## non-crystalline InGaZnO4, H atom (neighbours Zn at 1.76 Å (which has 4 O); nearest O at 2.40 and 2.43 Å) with the most spin in its sphere at interstitial H (charge 0; as H on metal; nearest metals Zn at 1.8 Å, Zn at 2.4 Å, Ga at 2.4 Å, In at 2.5 Å and In at 2.9 Å)
DFT-r2SCAN results
remark: a learned potential made the glass; this form is never the stable one in HSE06
isotropic hyperfine constant A_iso of ¹H: 930 MHz
principal value of A(¹H) with the smallest magnitude: 928 MHz
intermediate-magnitude principal value of the ¹H hyperfine tensor: 930 MHz
principal ¹H hyperfine coupling constant of greatest magnitude: 931 MHz